{"compound": "TaTiAl8", "space_group": "P2/m", "system": "(110) surface, 5.1 Å film", "method": "DFT-r2SCAN", "remark": "doubtful", "density of states N(E) averaged over approximately E_F ± 0.2 eV [states/eV per atom]": 0.611}
{"compound": "cubic CaPd3O4", "space_group": "Pm-3n, No. 223", "system": "neutral vacant Ca site, 32-atom cell, from the pure elements", "method": "DFT-r2SCAN", "ΔE_f [eV]": 6.85}
{"compound": "orthorhombic barium metatitanate", "space_group": "Amm2, No. 38", "system": "Zr-for-Ti substitution, under +0.5% of biaxial strain in the (001) plane, 1 in 6", "method": "HSEsol", "calculated largest gap near E_F [eV]": 3.833, "calculated electronic gap between occupied and empty levels [eV]": 3.833, "measured": "undoped BaTiO3 (tetragonal, P4mm): band gap = 3.3 eV"}
{"compound": "monoclinic PtPdSi2", "space_group": "P2_1/m, No. 11", "system": "Ge-for-Si substitution (site 1 of 2), 12.5% Ge", "method": "DFT-r2SCAN", "density of states N(E) averaged over approximately E_F ± 0.4 eV [states/eV per atom]": 0.244}
{"compound": "(110)-oriented tetragonal ScAlN2 surface", "space_group": "P4/mmm, No. 123", "system": "8.6 Å film", "method": "DFT-PBEsol", "mean nearest-neighbour distance [Å]": 2.067, "film thickness (nucleus to nucleus) [Å]": 6.551, "shortest interatomic distance [Å]": 1.974}
{"compound": "monoclinic Ca4SnPbO8", "space_group": "P2/m, No. 10", "method": "DFT-PBE", "electron band mass [m_0]": 0.43}
{"compound": "monoclinic SnSi2", "space_group": "C2/m, No. 12", "method": "RPBE", "calculated E_g [eV]": 0.32}
{"compound": "(010)-oriented orthorhombic TiVO4 surface", "space_group": "Cmmm, No. 65", "system": "9.8 Å film", "method": "RPBE", "calculated E_g [eV]": 0.00}
{"compound": "cubic Fe3Sn", "space_group": "Fm-3m, No. 225", "method": "DFT (LDA)", "density of states N(E) averaged over approximately E_F ± 0.2 eV [states/eV per atom]": 0.877, "Fermi velocity averaged over the Fermi surface [10⁵ m/s]": 3.252, "spin polarization near the Fermi level [%]": -32.82, "maximum site-projected spin moment [μB]": 2.562, "measured": "Fe3Sn (D0_19, P63/mmc): ordered moment = 2.27 μB (for Fe, 77 K)"}
{"compound": "(11-20)-oriented wurtzite indium mononitride surface", "system": "3.6 Å film", "method": "MACE-MPA-0 (machine-learned potential)", "surface energy σ [J/m²]": 1.01}
{"compound": "ThCr2Si2-type BaPd2As2", "system": "Y-for-Ba substitution, 1 in 5", "method": "DFT-PBE", "substitution energy [eV]": -0.07}
{"compound": "(11-20)-oriented rhombohedral Pb2SSe surface", "space_group": "R3m, No. 160", "system": "8.4 Å film", "method": "DFT (LDA)", "surface energy σ [J/m²]": 0.44}
{"compound": "hexagonal iron palladium", "space_group": "P6_3/mmc, No. 194", "method": "SevenNet-0 (machine-learned potential)", "formation energy per atom [eV per atom]": -0.06}
{"compound": "lithium gallium disulfide", "system": "thin (11-20)-oriented layer, about 8 Å thick (on the ordered crystal's own axes), with O for the outermost S", "method": "PBE+D3(BJ)", "EA [eV]": 3.48}
{"compound": "hexagonal CaHgAs", "space_group": "P-62m, No. 189", "method": "DFT-r2SCAN", "calculated E_g [eV]": 0.00}
{"compound": "(010)-oriented orthorhombic B3SbAs2 surface", "space_group": "Imm2, No. 44", "system": "10.5 Å film", "method": "SCAN", "EA [eV]": 4.67}
{"compound": "Cd2HgS2Te", "space_group": "P3m1", "system": "(11-20) surface, 8.6 Å film", "method": "DFT-PBEsol", "surface energy σ [J/m²]": 0.23}
{"compound": "Sn2Ge2H", "system": "free-standing 2D crystal, with Br for the outermost H", "method": "DFT-HSE06", "calculated E_g [eV]": 0.27}
{"compound": "CdI2-type iron dibromide", "system": "free-standing 2D crystal, 1 layer", "method": "DFT (LDA)", "density of states N(E) averaged over approximately E_F ± 0.2 eV [states/eV per atom]": 1.004, "spin polarization near the Fermi level [%]": -100, "maximum site-projected spin moment [μB]": 3.342}
{"compound": "Si4Ge3Sn", "space_group": "P3m1", "method": "DFT (LDA)", "density of states N(E) averaged over approximately E_F ± 0.4 eV [states/eV per atom]": 0.086}
{"compound": "In2AlP3", "space_group": "P3m1", "system": "(11-20) surface, 8.1 Å film", "method": "PET-OMat-S (machine-learned potential)", "surface energy σ [J/m²]": 0.62}
{"compound": "hexagonal CdH2O2", "system": "free-standing 2D crystal, 3 layers", "method": "DFT-r2SCAN", "electron band mass [m_0]": 0.33}
{"compound": "(11-20)-oriented trigonal SbPbAsO6 surface", "space_group": "P312, No. 149", "system": "10.4 Å film", "method": "DFT-PBE", "valence band maximum below the vacuum level [eV]": 7.20}
{"compound": "hexagonal bismuth tellurium iodide", "space_group": "P6_3mc, No. 186", "system": "S-for-I substitution, 1 in 8", "method": "r2SCAN+D3(BJ)", "remark": "doubtful: the moment doesn't fit the electron count, so bands are partly filled on this k-mesh", "calculated largest gap near E_F [eV]": 1.414, "calculated electronic gap between occupied and empty levels [eV]": 0.000, "measured": "undoped BiTeI (P3m1): optical gap = 0.45 eV (295 K, indirect edge, includes participating phonon energy, absorption edge)"}